{"compound": "Ru2CoCuAl8", "space_group": "P4/mmm, tetragonal", "method": "r2SCAN", "remark": "doubtful: the cell and its end members may not have kept one structure", "energy of mixing from RuCuAl4 and RuCoAl4 in the I422 structure [meV/atom]": -26.34}